Simulation summary

the gas-phase reaction AlH2(NMe2) → AlH2 + NMe2 was studied in PBE0-D3(BJ) (remark: not checked against measurements), where its bond dissociation enthalpy at 298 K equals 378.1 kJ mol⁻¹ and its reaction entropy at 298 K and 1 bar equals 180 J/(mol K).

Within ωB97M-V//ωB97X-D3(BJ), the gas-phase fragmentation of the CoS anion to S⁻ and neutral Co (remark: not checked against measurements; a ground state's spin is unsure) is found to have a dissociation energy (T = 0 K) of 3.14 eV.

MoCl5 adsorbed on a full inhibitor layer of ethanol (bound by EtOH + OH* → C2H5O* + H2O; 5.4 per nm²), less one molecule per cell, on a-Al₂O₃ with an OH site density of 7.2 sites/nm² (1.11 nm² periodic slab model) was studied in rev-vdW-DF2//r²SCAN+rVV10 (remark: not checked against measurements; one patch of a glass that a learned potential made; the slab has a lower form), where its adsorption energy for molecular (undissociated) adsorption, negative if favorable equals -0.80 eV.

Within transition-state theory on optB88-vdW//r²SCAN+rVV10, the reaction Mo(NtBu)2(NMe2)2 → Mo(NtBu)2(NMe2)* + NMe2* (Mo(NtBu)2(NMe2)2 = bis(tert-butylimido)bis(dimethylamido)molybdenum) at a full inhibitor layer of butanethiol (bound by BuSH → C4H9S* + ½ H2; 5.6 per nm²), less one molecule per cell, on bare TiN(100) (1.78 nm² cell, gas at 10 Pa) (remark: not checked against measurements; a surface atom is drawn up, over an unknown barrier; from a constrained structure, not a true saddle; its electronic state is in doubt; the reference layer relaxed to a lower form; with estimated vibrations) is found to have an activation energy for reaction out of the adsorbed state from the Arrhenius equation at 250 °C of 5.56 eV, a log10 of the rate constant from the adsorbed state in s⁻¹ at 250 °C of -45.0 and a log10 of the reaction probability at 250 °C of -56.3.

The reaction O-H* + Mo(cht)(CO)3 → O-Mo(CO)3(cht·H)* (Mo(cht)(CO)3 = tricarbonyl(cycloheptatriene)molybdenum) at a full inhibitor layer of (dimethylamino)trimethylsilane (bound by SiMe3(NMe2) + H* → SiC3H9* + C2H7N; 2.8 per nm²), less one molecule per cell, on a-SiO₂ with an OH site density of 4.1 sites/nm² (1.45 nm² periodic slab model) was studied in rev-vdW-DF2//r²SCAN+rVV10 (remark: not checked against measurements; one patch of a glass that a learned potential made; the slab has a lower form), where its ΔE, separated reactants → adsorbed products equals 0.03 eV.

Within r²SCAN+rVV10//rev-vdW-DF2, *SiH₂CH₃ → *SiHCH₃ + *H on Mo₃Si(110) (Si-terminated) (remark: the same calculation in rev-vdW-DF2 missed its lab check; the top lies below the separated reactants or products) is found to have an activation energy (Ea) relative to the adsorbed reactant state of 0.12 eV.

Within rev-vdW-DF2, the reaction ZrCl4* + Si* → ZrCl3* + SiCl* on Si-terminated ZrSi2(021) (axes c < a < b) (remark: this method missed its lab check) is found to have a ΔE‡ from the separately adsorbed reactants of 0.65 eV.

Within rev-vdW-DF2//r²SCAN+rVV10, an inhibitor layer of benzotriazole (bound by benzotriazole + NH2* → C6H4N3* + NH3) on amorphous Si₃N₄ with 4.3×10¹⁴ cm⁻² NH₂ and 4.3×10¹⁴ cm⁻² NH (1.16 nm² periodic slab model) (remark: r2SCAN+rVV10 missed its lab check on layers' densities and losses; one patch of a glass that a learned potential made; the slab has a lower form) is found to have a saturation coverage, until sites run out or further molecules gain over 0.6 eV less than the first of 3.4 molecules per nm².

One Cl2 molecule in P-doped silica glass (PSG, atomic P/Si = 1/8, Si₃₂P₄O₇₄ supercell) (at the transition state in the bottleneck of one simulation cell, centered 1.71 Å from the nearest atom of the unperturbed glass, shortest contact Cl···O 2.73 Å) was studied in r²SCAN+rVV10 (remark: the glass is a bond-switching model; the gas only turns or shifts at the saddle), where its highest harmonic normal-mode frequency of the gas species with the glass network fixed equals 550 cm-1, its 2nd highest harmonic frequency of the guest (host atoms fixed) equals 220 cm-1, its 3rd highest harmonic vibrational wavenumber of the guest in the rigid glass equals 200 cm-1, its 4th highest guest harmonic frequency in the frozen-host approximation equals 180 cm-1 and its 5th highest guest harmonic frequency in the frozen-host approximation equals 110 cm-1.

a single layer of In₂S₃ adopting an α-In₂Se₃-type lattice (biaxial strain ε = +2%, uniform polarization switching, fixed cell) was studied in HSE06 on r²SCAN+rVV10 geometries (remark: not checked against measurements; not at this method's own saddle), where its switching barrier equals 104.43 meV per 5-atom cell.

A random distribution of aluminum vacancies in AlTi (P4/mmm) (c = 2.9/100 per lattice site, or 6% relative to Al sites only) was studied in r²SCAN on PBEsol geometries, where its estimated relative weight of Ti states in the Fermi-level PDOS equals 98 % and its estimated relative weight of Al states in the Fermi-level PDOS equals 2 %.

Within one-shot HSE06 on r²SCAN+rVV10 orbitals and geometries, a free-standing α-PbO₂-type (Pbcn) TiO₂(100) slab with 6 cation layers (indexing cell: 4.5 × 5.5 × 4.9 Å, adsorbates: none) (remark: this method missed its lab check; the k-mesh can miss a band edge) is found to have an ionization energy (IE) from the bulk VBM to the mean vacuum level of the two faces of 8.83 eV.

CH₃I_ads on cobalt (0001) was studied in rev-vdW-DF2 (remark: this method missed its lab check), where its adsorption energy E_ads (negative = bound) equals -0.95 eV and its ΔEf (vs. CH₄(g), HI(g), H₂(g)) equals -0.29 eV.

Within r²SCAN + T-matrix, Li on Si's site in diamond cubic Si (Fd-3m) (charge -1, 2 unpaired electrons) (remark: not checked against measurements; leaves out scattering by the defect's spin or reorientation; rough, as its electronic state depends on the k-points; rough, as an atom is too loosely held to be harmonic) is found to have a resonant frequency of phonon–defect scattering of 1.2 THz.

Within r²SCAN, the complex formed by Ge incorporated on the Ni sublattice and a vacancy on the Ni sublattice (Ge_Ni–V_Ni) in MnP-type NiSi (in the most stable geometry along its diffusion pathway) (remark: a rival form or path lies close; not checked against measurements) is found to have a P_min, lowest principal value of the elastic dipole tensor Pij (P > 0 for expansion) of 1.7 eV, a second-largest principal component of the elastic dipole tensor (positive if the defect expands the lattice) of 3.2 eV and a largest principal value of the elastic dipole tensor (positive for lattice expansion) of 7.5 eV.

H_i defect in amorphous In-Ga oxide, cation ratio In:Ga = 1:2 (simulation cell of 180 atoms, sample ID 5) was studied in HSE06 (relaxed in HSE06) + transition-state theory with r²SCAN prefactors (remark: a learned potential made the glass; the activation energy is too high, to judge by measurements), where its Ea of defect diffusion in charge state +1, 100–400 °C equals 1.31 eV and its lg(D0 / cm² s⁻¹), charge state +1, Arrhenius fit over 100–400 °C equals -0.7.